## CdI2-type SnSe2
DFT (LDA) results
median photon energy of the optical transitions: 3.544 eV